[PBEsol] BaLaNiPO₆ (space group Cm, monoclinic): calculated Eg = 0.36 eV
[HSE06] Mg₂CdZnO₄ (space group P3m1, trigonal): calculated minimum direct band gap = 2.236 eV, reciprocal of the direction-averaged inverse hole effective mass = 1.222 m₀
[EAM (force field)] FePtPd₃Ni₃ (space group Pmm2, orthorhombic) (remark: without LO-TO splitting): highest optical phonon frequency at Γ = 252 cm^-1
[PBEsol] Li₆H₂ClF₃ (space group Cm, monoclinic) (remark: without LO-TO splitting): highest optical phonon frequency at Γ = 997 cm^-1
[HSE06] SrPb₅Te₆ (space group C2/m, monoclinic): volume per atom = 35.2 Å^3/atom
[HSE06] MgHf₂B₆ (space group P6/mmm, hexagonal): calculated Eg = 0.00 eV
[LDA] InAl3As4 (space group Amm2) (remark: doubtful: it includes the strain energy of another functional's geometry): E − E(Pmm2 ordering) = 6.809 meV atom⁻¹
[LDA] Cd₇Al (space group Fm-3m, cubic) (remark: doubtful): average DOS within approximately ±0.2 eV of the Fermi level = 0.330 states/eV per atom
[HISS] PdPtNiGa (space group P4/nmm): volume per atom = 13.4 Å^3/atom
[MACE-MPA-0 (machine-learned potential)] Rh₂In₃ (space group P-3m1, trigonal): lowest zone-centre optic mode frequency (negative when imaginary) = 93.80 cm^-1
[PET-OMat-S (machine-learned potential)] Rb₂KAu₃Bi₂ (space group R-3m, rhombohedral), +3% shear, axes [0001] and [11-20]: E(ε) − E(0) = 0.639 meV atom⁻¹, shear component of the stress tensor = 0.189 GPa
[N12] Co₅In₂Ni (space group R3m, rhombohedral): magnetization M = 0.97 μB per atom